We ran r²SCAN+rVV10 on monoclinic Ca2TlSbO6 (P21/c) and found that its magnetic moment per atom is 0.00 μB per atom.

We ran r2SCAN meta-GGA on K2NaP (R3m) and found that its magnetic moment per atom is 0.00 μB per atom.

When orthorhombic Be2B2O5 (Imm2) is calculated with HSEsol, the magnetic moment per atom is 0.00 μB per atom.

When rhombohedral LaSbTe3 (R3m) is calculated with optB86b-vdW, the magnetic moment per atom is 0.00 μB per atom.